First-principles data

[r2SCAN meta-GGA] La2Ag15In2 [R-3m]: volume per atom = 20.3 Å^3/atom
[r2SCAN meta-GGA] Na2ZrGeS5 [Cmc21]: DOS effective mass m_d* of the conduction band = 0.69 m0, CB effective density of states at 300 K = 1.4e+19 cm^-3, E_CB2 − E_CB1 = 0.31 eV, m_h = 1.3 m0, DOS effective mass m*_DOS (holes) = 4.1 m0, N_v at 300 K = 2.1e+20 cm^-3
[r2SCAN meta-GGA] CoPd2Pt2 [I4/mmm]: m(Co) = 2.29 μB, m(Pd) = 0.23 μB, m(Pt) = 0.37 μB
[r2SCAN meta-GGA] PtIr2La6 [P-31m]: real part of the dielectric function at 633 nm = -5.6, dielectric loss factor ε″ at 633 nm wavelength = 14
[r2SCAN meta-GGA] NbInEu2O6 [P21/c]: saturation magnetisation μ_0M_s = 1.23 T
[r2SCAN meta-GGA] Hf2Sc2C3 [C2/m]: ρλ figure of merit along the worst transport axis = 40.9 ×10⁻¹⁶ Ω m²
[r2SCAN meta-GGA] Co8FeHf3 [R3m]: C11 = 309 GPa, C12 = 135 GPa, C13 = 112 GPa, C33 = 327 GPa, C44 = 67.8 GPa, C14 = -27.2 GPa
[HSE06 hybrid DFT] calcium borohydride diammoniate (Ca(NH3)2(BH4)2) [Pbcn]: calculated lowest direct bandgap = 7.17 eV, calculated E_g (with SOC) = 7.17 eV